Simulation summary

Calculations on the cadmium impurity atom on the (100) facet of Ni in No. 225 (surface: vicinal (9 -1 1), unreconstructed, step direction: [011], terrace width: 11.0 Å, line density: 1 Cd per 7.3 Å of step, site: step foot, top layer, substituting Ni) with DFT-PBEsol yield a magnetic moment on the Cd atom of 0.0 μB.